Simulation summary

Calculations on MnCu$_{4}$Si$_{2}$S$_{7}$ in C2, no. 5 with WC yield a largest local magnetic moment (spin contribution) of 4.464 Bohr magnetons. With MGGAC, we obtain for CaIrO3-type MnGeO$_{3}$ (remark: not the ground state) a largest local magnetic moment (spin contribution) of 4.578 Bohr magnetons. In the lab, MnGeO3 (orthorhombic, Pbca) shows an ordered moment of 4.37 μB (for Mn, 1.1 K, Mn I site). With vdW-DF, we obtain for Mn$_{2}$CrI$_{6}$ in C2/m, no. 12 ((001) plane strained biaxially by +1%, remaining dimensions unchanged) a largest local magnetic moment (spin contribution) of 4.500 Bohr magnetons. Calculations on an ultrathin sheet of NpSO$_{5}$ (biaxial in-plane strain ε = +2.4%) with r2SCAN yield a largest local magnetic moment (spin contribution) of 1.128 Bohr magnetons. With PBEsol, we obtain for Y2CoAuO6 in R-3 (remark: doubtful) a largest local magnetic moment (spin contribution) of 0.729 Bohr magnetons. Calculations on Fe4GaAlN2 in P-6m2 with HSE06 yield a largest local magnetic moment (spin contribution) of 0.359 Bohr magnetons. Calculations on VZrS$_{3}$Se in Pm, no. 6 (+1.5% [010] uniaxial strain, lateral dimensions fixed) with HISS (remark: doubtful: the cells may be in different spin or electronic states, so their differences needn't come from the stated change) yield a largest local magnetic moment (spin contribution) of 1.188 Bohr magnetons. With LDA, we obtain for VOF$_{2}$ in Imm2, no. 44 (90° spin spiral) a largest local magnetic moment (spin contribution) of 0.996 Bohr magnetons and an energy relative to the ferromagnetically initialized solution of -0.507 meV per V atom. Calculations on SbNi$_{2}$GaO$_{6}$ in R3, no. 146 with SCAN+rVV10 yield a largest local magnetic moment (spin contribution) of 1.642 Bohr magnetons. Calculations on FeTlCl$_{6}$ in R$\bar{3}$, no. 148 (two-up, one-down spin sequence) with HSE06 yield a largest local magnetic moment (spin contribution) of 4.071 Bohr magnetons and an energy relative to the FM-initialized state of -7.585 meV per Fe atom. With HSE06, we obtain for InNiTlF$_{6}$ in P312, no. 149 (fixed TlNiGaF$_{6}$ cell) a largest local magnetic moment (spin contribution) of 1.771 Bohr magnetons. With PBEsol, we obtain for TbOF in Cmme (on the lattice of ErOF) a largest local magnetic moment (spin contribution) of 5.819 Bohr magnetons. With r2SCAN, we obtain for CrRbSe$_{2}$O$_{8}$ in P$\bar{3}$, no. 147 (two-up, one-down spin sequence) a largest local magnetic moment (spin contribution) of 2.828 Bohr magnetons and a relative energy (ferromagnetic start = 0) of -0.538 meV per Cr atom. Calculations on CrLiSe$_{2}$ in P$\bar{3}$m1, no. 164 with PBEsol yield a largest local magnetic moment (spin contribution) of 2.931 Bohr magnetons, a MAE per atom (> 0 for easy axis) of 0.009 meV per atom, a magnetocrystalline anisotropy constant K (K > 0 for an easy axis) of 0.083 MJ/m³ and a m$_{L}$ (most magnetic element) of 0.006 Bohr magnetons. Calculations on SrNi2O6 in P-31m (on the lattice of SrPt2O6) with HSE12 yield a largest local magnetic moment (spin contribution) of 0.984 Bohr magnetons. With AM05+U, we obtain for Na3PuO4 in Fmmm (+3.6% equibiaxial strain in (001)) a largest local magnetic moment (spin contribution) of 3.633 Bohr magnetons.